Computed values

[PET-OMat-S (machine-learned potential)] CrMoCN (11-20) surface (space group No. 187), slab thickness = 6.9 Å: specific surface energy = 2.6 J/m2
[SevenNet-0 (machine-learned potential)] ZrTiSi2 (space group Pmn21), (100) surface, 7.5 Å film: specific surface energy = 1.8 J/m2
[PET-MAD-S 1.6 (machine-learned potential)] Li9Al4 (100) surface (space group No. 2), slab thickness = 8.7 Å: specific surface energy = 1.0 J/m2
[GGA-PBE] alpha-Ga2O3 (0001) surface (space group No. 167), slab thickness = 9.1 Å: specific surface energy = 0.9 J/m2
[PBEsol+D3(BJ)] hexagonal GaP (11-20) surface, slab thickness = 7.8 Å: specific surface energy = 1.0 J/m2; vs measured: GaP (zinc-blende, F-43m): surface energy 1.9 J/m² ((110) face)
[GGA-PBE] NiCu (11-20) surface (space group No. 187), slab thickness = 7.4 Å (remark: doubtful: it includes the strain energy of another functional's geometry): specific surface energy = 1.9 J/m2
[r²SCAN] Ti2CSn MAX phase (space group P63/mmc), (11-20) surface, 6.3 Å film (remark: doubtful: it includes the strain energy of another functional's geometry): specific surface energy = 2.1 J/m2
[PET-OMat-S (machine-learned potential)] VReSi4 (100) surface (space group No. 12), slab thickness = 7.7 Å: specific surface energy = 2.2 J/m2
[r²SCAN] θ-TaN (space group P-6m2), (11-20) surface, 8.8 Å film (remark: doubtful: it includes the strain energy of another functional's geometry): specific surface energy = 3.5 J/m2
[r2SCAN+rVV10] FeSiO3 (001) surface (space group No. 15), slab thickness = 7.5 Å (remark: doubtful: it includes the strain energy of another functional's geometry): specific surface energy = 1.6 J/m2
[LAK] quartz (SiO2) (space group No. 152), (0001) surface plane, slab thickness = 5.5 Å (remark: doubtful: it includes the strain energy of another functional's geometry): specific surface energy = 2.6 J/m2; vs measured: SiO2 (quartz, P3121): mean surface energy 0.78 J/m² (powder)
[r²SCAN] V5S4 (110) surface (space group No. 87), slab thickness = 18.8 Å (remark: doubtful: it includes the strain energy of another functional's geometry): specific surface energy = 1.0 J/m2